DFT results

| compound | system | method | remark | ²H QCC (C_Q) [MHz] | ηQ |
|---|---|---|---|---|---|
| InGaZnO4 in a low-density amorphous state at 5.53 g/cm³ | H atom (of a hydroxyl; nearest O at 0.978 and 2.30 Å; its O has In at 2.13 Å (which has 4 O), In at 2.25 Å (6 O), In at 2.40 Å (6 O)) at an O vacancy holding two H (charge +2; as one H on metal and a hydroxyl; the missing O was bonded to 2 In and 2 Zn; nearest metals In at 1.9 Å, In at 2.1 Å, Zn at 2.4 Å, Zn at 3.1 Å and Ga at 3.6 Å) | DFT (r2SCAN) | such values missed their lab check, which had only other elements; a learned potential made the glass | 0.262 | 0.04 |